Calculated properties

AgRbH$_2$Br$_4$(010) in I222 (12.1 Å film) was studied in TASK, where its electron affinity (EA) equals 1.27 eV.
Within r²SCAN+D3(BJ)-ATM, a sheet of La$_2$GeI$_2$ in R-3m (2 layers) is found to have an electron affinity (EA) of 4.42 eV.
Within r2SCAN, the (100) surface of CaO2 in Pna21 (10.5 Å film) is found to have an electron affinity (EA) of 1.19 eV.
A sheet of PtSnHfS$_6$ in P312 (2 layers) was studied in LDA, where its electron affinity (EA) equals 5.29 eV.
Within r2SCAN, InK$_4$Br$_5$(001) in I4/m (9.8 Å film) is found to have an electron affinity (EA) of 1.65 eV.
Within HISS, PdMgF$_4$(010) in Cmmm (6.7 Å film) (remark: doubtful) is found to have an electron affinity (EA) of 6.73 eV.
Within r2SCAN, the (010) surface of Al2GaPAs2 in Imm2 (11.9 Å film) is found to have an electron affinity (EA) of 4.11 eV.
GeSi$_5$(001) in P2/c (4.1 Å film, hydrogen-capped) was studied in LDA, where its electron affinity (EA) equals 3.22 eV.